First-principles data

Experiment gives AlCu (η, C2/m) a density of 5.31 g/cm³.
Task: estimate the PBE result for AlCu [P63/mmc].
Answer: crystal density 4.815 g/cm3, mean nearest-neighbor separation 2.492 angstrom, a-axis length 3.834 angstrom and mean bond length between the Al site and its 6 nearest neighbours 2.530 angstrom